Ta4NbVC2N4 (space group P3m1)
functional: AM05
remark: doubtful: it includes the strain energy of another functional's geometry
mixing enthalpy with respect to P3m1 Ta2NbCN2 and P3m1 Ta2VCN2: 4.752 meV/atom